Re(CO)5Br(cr), molecular crystal, space group Pnma, 4 formula units per primitive cell; rev-vdW-DF2; d_avg(Re–Br): 2.647 Å; d_avg(Re–C): 1.996 Å; shortest intermolecular Br···C distance: 3.55 Å; shortest intermolecular O···C distance: 3.20 Å; closest intermolecular O···O contact: 3.12 Å; shortest intermolecular Re···Br distance: 4.29 Å
gaseous Ga(NEt2), name: (diethylamido)gallium; PBE0-D3(BJ)//ωB97X-D3(BJ); vertical IE: 7.63 eV
BPSG dielectric containing three boron and two phosphorus atoms per 14 silicon atoms (represented by Si28B6P4O75), reaction B-O + HF → B-F + H-O of one molecule with one B-O bond, at one 1.36 Å bond picked as typical, with the attacked B bonded to 3 O, and the leaving O to 1 B and 1 Si at an angle of 127° to the bond; r2SCAN on r2SCAN+rVV10 geometries (remark: barely checked against measurements; the glass is a bond-switching model; probably about 0.2 eV too low, to judge by coupled cluster on molecules; the attacked bond doesn't fully break); E(TS) − E(free molecule) − E(empty glass): 1.01 eV; activation barrier ΔE‡ referenced to the molecule's most stable precursor state at the bond: 1.58 eV
gaseous InMe2(nBu), name: butyldimethylindium; B2GP-PLYP-D3(BJ)//ωB97X-D3(BJ) (remark: not checked against measurements); vertical IE: 8.46 eV; adiabatic ionization energy: 7.43 eV; adiabatic electron affinity Eea: 0.23 eV; vertical detachment energy (VDE) of the anion: 0.96 eV